DFT results

With r2SCAN+rVV10, we obtain for a nonpolar o-phase (Pbcn) HfO₂ (100) film with 6 layers of metal ions and vacuum on both sides (+3% biaxially strained bare slab, indexed to a 4.9 × 5.7 × 5.2 Å cell) (remark: not checked against measurements) an average bond length d_avg in cation layer 1 from the surface (mean of both sides of the slab) of 2.008 Å, an average bond length d_avg in cation layer 2 from the surface (mean of both sides of the slab) of 2.089 Å and an average bond length d_avg in cation layer 3 from the surface (mean of both sides of the slab) of 2.092 Å.

With r2SCAN+rVV10, we obtain for a free-standing (001)-cut slab of Pbca TiO₂ (brookite) containing 3 layers of metal atoms (indices in the a, b, c = 9.2, 5.4, 5.1 Å setting, adsorbate-free) (remark: not checked against measurements; it may have no barrier to the lower form; only metastable) an average bond length d_avg in cation layer 1 from the surface (mean of both sides of the slab) of 1.876 Å and an average bond length d_avg in cation layer 2 from the surface (mean of both sides of the slab) of 1.950 Å.

With r2SCAN+rVV10, we obtain for a free-standing (001) film of 6 cation layers cut from polar orthorhombic (Pca21) Hf0.5Zr0.5O2 (polar axis c, Hf and Zr in alternate planes, 1×2 cell, with 1 × (O²⁻ added on the positive face and O²⁻ taken off on the negative face) per 53 Å² cell) (remark: not checked against measurements; it may have no barrier to the lower form; only metastable) a mean bond length in cation plane 1 from the P+ surface of 2.039 Å, a mean bond length in cation plane 2 from the P+ surface of 2.135 Å, a mean bond length in cation plane 3 from the P+ surface of 2.148 Å, a mean bond length in cation plane 4 from the P+ surface of 2.137 Å, a mean bond length in cation plane 5 from the P+ surface of 2.137 Å and a mean bond length in cation plane 6 from the P+ surface of 2.047 Å.

With r2SCAN+rVV10, we obtain for a (001)-oriented freestanding β-Ga₂O₃ (C2/m) film 6 cation layers thick (indexed on a 12.2 × 3.0 × 5.8 Å cell, 2×1 cell, with 1 × (O replaced by 2 Cl) on each face per 37 Å² cell) (remark: not checked against measurements) an average bond length d_avg in cation layer 1 from the surface (mean of both sides of the slab) of 1.998 Å, an average bond length d_avg in cation layer 2 from the surface (mean of both sides of the slab) of 1.931 Å and an average bond length d_avg in cation layer 3 from the surface (mean of both sides of the slab) of 1.930 Å.

Calculations on an isolated slab with 5 metal-atom layers built from bulk P21/c ZrO₂ in the (111) orientation (1 added O (peroxo) per side per 49 Å² cell) with r2SCAN+rVV10 (remark: not checked against measurements) yield an average bond length d_avg in cation layer 1 from the surface (mean of both sides of the slab) of 2.133 Å, an average bond length d_avg in cation layer 2 from the surface (mean of both sides of the slab) of 2.138 Å and an average bond length d_avg in cation layer 3 from the surface (mean of both sides of the slab) of 2.139 Å.

Calculations on a substrate-free film of 11 cation planes cut parallel to (210) from a halite-type MgO crystal (Fm-3m) (bare surfaces) with r2SCAN+rVV10 (remark: not checked against measurements) yield an average bond length d_avg in cation layer 1 from the surface (mean of both sides of the slab) of 2.033 Å, an average bond length d_avg in cation layer 2 from the surface (mean of both sides of the slab) of 2.044 Å, an average bond length d_avg in cation layer 3 from the surface (mean of both sides of the slab) of 2.093 Å, an average bond length d_avg in cation layer 4 from the surface (mean of both sides of the slab) of 2.090 Å, an average bond length d_avg in cation layer 5 from the surface (mean of both sides of the slab) of 2.105 Å and an average bond length d_avg in cation layer 6 from the surface (mean of both sides of the slab) of 2.081 Å.

With r2SCAN+rVV10, we obtain for a free-standing (11-20) film of 10 cation layers cut from wurtzite (P63mc) ZnO (with 1 NH3 taken up on each face per 29 Å² cell) (remark: not checked against measurements) an average bond length d_avg in cation layer 1 from the surface (mean of both sides of the slab) of 1.942 Å, an average bond length d_avg in cation layer 2 from the surface (mean of both sides of the slab) of 1.972 Å, an average bond length d_avg in cation layer 3 from the surface (mean of both sides of the slab) of 1.971 Å, an average bond length d_avg in cation layer 4 from the surface (mean of both sides of the slab) of 1.969 Å and an average bond length d_avg in cation layer 5 from the surface (mean of both sides of the slab) of 1.969 Å.

Calculations on a substrate-free alpha-Al₂O₃ film (R-3c corundum) with (01-12) orientation and 8 layers of cations (-2% biaxially strained bare slab, indexed to a 4.8 × 4.8 × 13.0 Å cell) with r2SCAN+rVV10 (remark: not checked against measurements) yield an average bond length d_avg in cation layer 1 from the surface (mean of both sides of the slab) of 1.837 Å, an average bond length d_avg in cation layer 2 from the surface (mean of both sides of the slab) of 1.893 Å, an average bond length d_avg in cation layer 3 from the surface (mean of both sides of the slab) of 1.876 Å and an average bond length d_avg in cation layer 4 from the surface (mean of both sides of the slab) of 1.880 Å.

With r2SCAN+rVV10, we obtain for a free-standing (0001) film of 5 cation layers cut from wurtzite (P63mc) GaN (bare) (remark: not checked against measurements; it may have no barrier to the lower form; only metastable) a mean bond length in cation plane 1 from the P+ surface of 1.922 Å, a mean bond length in cation plane 2 from the P+ surface of 1.940 Å, a mean bond length in cation plane 3 from the P+ surface of 1.937 Å, a mean bond length in cation plane 4 from the P+ surface of 1.930 Å and a mean bond length in cation plane 5 from the P+ surface of 1.893 Å.

Calculations on a free-standing (0001) film of 2 cation layers cut from wurtzite (P63mc) AlN (2×2 cell, with 1 × (N³⁻ added on the positive face and N³⁻ taken off on the negative face) per 33 Å² cell, faces named by its polarization as cut) with r2SCAN+rVV10 (remark: not checked against measurements; the film left that phase as it relaxed, and what it became depends on the search; the phase may yet survive in DFT) yield a mean bond length in cation plane 1 from the P+ surface of 1.901 Å and a mean bond length in cation plane 2 from the P+ surface of 1.830 Å.